Calculated properties

When thermal ALD of Ni2Si on Ni-terminated δ-Ni2Si(100) (axes b < a < c) from Ni(CH2CHCH2)Cp, then Si2H6 (doses: 10 Pa for 2 s then 100 Pa for 10 s, with 5 s purges) is calculated with a mean-field microkinetic model on RPBE//rev-vdW-DF2 (worse than guessing on published processes) (remark: this model missed its lab check; growth from the precursor alone may be false; the precursor already loosens a ligand as it lands; the model has no sink for the precursor's carbon, so any that stays limits growth; saturation is unsure, as dense layers rebuild the surface; no growth of Ni2Si, with solid C favoured; that may be false, as this functional puts deposition too far uphill), the net growth per cycle (GPC) of Ni at 200 °C is 0.00 atoms/nm², the net growth per cycle (GPC) of Si at 200 °C is 0.00 atoms/nm², the net growth per cycle (GPC) of Ni at 300 °C is 0.00 atoms/nm², the net growth per cycle (GPC) of Si at 300 °C is 0.00 atoms/nm², the net growth per cycle (GPC) of Ni at 400 °C is 0.00 atoms/nm² and the net growth per cycle (GPC) of Si at 400 °C is 0.00 atoms/nm².

When ABC-type thermal ALD of NiSi on NiSi(111) with mixed Ni/Si termination (A = Ni(tmeda)Cl2, B = SiH4, C = H2) (doses: 10 Pa for 2 s then 100 Pa for 10 s then 100 Pa for 10 s, with 5 s purges, tmeda: tetramethylethylenediamine) is calculated with a mean-field microkinetic model on r²SCAN+rVV10//rev-vdW-DF2 (worse than guessing on published processes) (remark: this model missed its lab check; growth from the precursor alone may be false; the model has no sink for the precursor's carbon, so any that stays limits growth; some by-products' volatility is assumed; the precursor may be bound too weakly, as this method favours another spin; self-limited growth, off the film's composition; the amount may depend on the film's assumed reach), the net growth per cycle (GPC) of Ni at 300 °C is 10 atoms/nm², the net growth per cycle (GPC) of Si at 300 °C is 20 atoms/nm², the net growth per cycle (GPC) of Ni at 400 °C is 18 atoms/nm² and the net growth per cycle (GPC) of Si at 400 °C is 36 atoms/nm².

We ran a mean-field microkinetic model on optB88-vdW//rev-vdW-DF2 (worse than guessing on published processes) on thermal ALD of NiSi2 on Si-terminated NiSi2(111) from Ni(Me-amd)2, then Si2H6 (doses: 10 Pa for 2 s then 100 Pa for 10 s, with 5 s purges, Me-amd: N,N'-dimethylacetamidinate) (remark: this model missed its lab check; growth from the precursor alone may be false; the precursor already loosens a ligand as it lands; the model has no sink for the precursor's carbon, so any that stays limits growth; saturation is unsure, as dense layers rebuild the surface; no growth of NiSi2, with solid Si3N4 favoured; that may be false, as this functional puts deposition too far uphill; not yet steady) and found that its net growth per cycle (GPC) of Ni at 100 °C is 0.018 atoms/nm² and its net growth per cycle (GPC) of Si at 100 °C is 0.00 atoms/nm².